Simulation summary

HSEsol gives Ga3Al2AsSb4 (Imm2) (-0.75% uniaxial strain along [010]) a computed minimum direct energy gap of 0.926 eV. DFT-LDA gives PdFe2NbTi2 (#139) a density of states within about 0.4 eV of the Fermi energy of 0.854 states/eV per atom.